Task: estimate the DFT-r2SCAN result for Au₂PbP₂ [No. 63].
Answer: states at the Fermi level 0.34 per eV per atom

Task: estimate the DFT-r2SCAN result for GdAu [No. 63].
Answer: colour CIELAB (L*) 80, colour CIELAB (a*) 0.00, colour CIELAB (b*) 7 and colour CIELAB (C*) 7